First-principles data

Calculations on Mo on Al's site in wurtzite AlN in P63mc (charge 0, spin 1/2, about Cs symmetry, nucleus: N with 3 Al at 1.87 to 1.89 Å and 1 Mo at 1.98 Å, 1.98 Å from the atom with the most spin, mean of 2 alike) with DD-PBE0 on HSE06 geometries (remark: the ground state is unsure) yield an isotropic part of the nitrogen-14 hyperfine tensor of -1.65 MHz, a nitrogen-14 anisotropic hyperfine parameter (A∥ − a)/2 of 2.44 MHz and a ∫(ρ↑ − ρ↓) dV over the atom's Voronoi cell of 0.055 electrons.